DFT results

oxygen vacancy (V_O) in low-density amorphous InGaZnO4 (ρ = 5.53 g/cm³), sample #1 (168 atoms), Fermi level at the CBM, relative to ½O2 | r²SCAN (remark: a learned potential made the glass; not checked against measurements) | ΔE_f of the most stable configuration among the sites, q = +2: 2.25 eV | ΔE_f of the most stable configuration among the sites, q = 0: 2.84 eV